DFT results

LaYScAlO6 (P-1, no. 2) | r2SCAN | minimum matching area on Si(001) within 2% lattice mismatch 59 Å² | epitaxial strain on Si(001) (best simple match) 1.0 %